Calculated properties

Within r2SCAN, the (010) surface of Cu2SnS3 [Cc] (5.7 Å film) is found to have an electron affinity χ of 4.9 eV.
Cd₂P₃I(001) surface [C2/c, #15] (3.7-Å-thick slab) was studied in revPBE, where its electron affinity χ equals 3.4 eV.
Within optB88-vdW, a two-dimensional (2D) nanosheet of ordered GeS₀.₅Se₀.₅ [P2₁/m, #11] (2 ML) is found to have an electron affinity χ of 3.7 eV.
Within r2SCAN, InGa₂PAs₂(100) surface [Imm2, #44] (8.1-Å-thick slab) is found to have an electron affinity χ of 3.9 eV.